formula  space group  functional  bulk modulus K [GPa]
HfRhAu2  P4/mmm  PET-OMat-S (machine-learned potential)  176
VAu  Pmma  hybrid DFT (HSE06)  186